Within HISS, a (100) slab of silver copper fluoride AgCuF3 (Pnma, No. 62) (5.5-Å-thick slab) (remark: doubtful) is found to have a largest atomic spin magnetic moment of 0.843 μB. Within DFT (r2SCAN), a Br dopant on a Se site (Br_Se) (next to 3 W) in TaWS2Se2 (R3m, No. 160) (1 of 8 replaced) (remark: doubtful: the average over energy may be far from the value at the Fermi level itself, and can even change the other way) is found to have an electronic density of states near the Fermi level (within about 0.4 eV) of 0.363 states/eV per atom. TiNi5 intermetallic (F-43m, No. 216) was studied in DFT (PBEsol), where its E_form equals -0.2 eV atom⁻¹. the tantalum tungsten germanide TaWGe (P-62m, No. 189) was studied in PET-OMat-S (machine-learned potential), where its Voigt–Reuss–Hill shear modulus equals 97.14 GPa, its Young's modulus (Voigt–Reuss–Hill average) equals 254.3 GPa, its elastic constant C11 equals 354.8 GPa, its elastic constant C12 equals 175.5 GPa, its elastic constant C13 equals 159.9 GPa and its elastic constant C33 equals 305.1 GPa. Within DFT (PBEsol), MgSc2Ni (P4/mmm) is found to have a Θ_D (elastic) of 340.7 K. Ti3Ni2 intermetallic (P4/mmm, No. 123) was studied in DFT (r2SCAN), where its a-axis lattice constant equals 2.980 Å, its length of lattice vector c equals 15.86 Å, its mass density equals 6.153 g/cm^3, its mean nearest-neighbour (NN) spacing equals 2.602 Å and its shortest interatomic distance d_min equals 2.544 Å. Within MACE-MPA-0 (machine-learned potential), CaCuAs (I41md) is found to have a Voigt–Reuss–Hill shear modulus of 33.42 GPa, a Young's modulus (Voigt–Reuss–Hill average) of 85.42 GPa, an elastic constant C11 of 108.9 GPa, an elastic constant C12 of 30.29 GPa, an elastic constant C13 of 41.69 GPa and an elastic constant C33 of 138.8 GPa. Within DFT (PBEsol), a neutral Cr vacancy (V_Cr) in Cr4GeSe8 (F-43m, No. 216) (26-site supercell) is found to have an electronic density of states near the Fermi level (within about 0.4 eV) of 0.341 states/eV per atom, a spin polarization near the Fermi level of 64.17 %, a net spin magnetic moment per cell of 16.87 μB and a largest atomic spin magnetic moment of 2.697 μB. Within hybrid DFT (HSE06), a Mo dopant on a Ru site (Mo_Ru) in Ru2Al3 intermetallic (I4/mmm, No. 139) (1 of 10 replaced) is found to have an electronic density of states near the Fermi level (within about 0.4 eV) of 0.205 states/eV per atom. Within PBEsol+DMFT, Co2PtNi3 intermetallic (R-3m, No. 166) is found to have a max. long-lived d moment (PM state) of 1.458 μB, a maximum instantaneous local moment of a d shell of 1.839 μB and a quasiparticle mass renormalisation of 2.834. Within DFT (PBEsol), an Au dopant on a Hg site (Au_Hg) in TlHgAsS3 (Cmce, No. 64) (1 of 4 replaced) is found to have an a-axis lattice constant of 8.151 Å, a unit-cell edge length b of 8.899 Å, a length of lattice vector c of 16.09 Å, a mean dopant-site bond length (CN = 4) of 2.481 Å and a relative change in volume per atom of -1.390 %. Within DFT (PBEsol), a neutral Au-on-Ni antisite (Au_Ni) in HfNi4Au intermetallic (F-43m, No. 216) (24-site supercell) is found to have an electronic density of states near the Fermi level (within about 0.4 eV) of 0.671 states/eV per atom.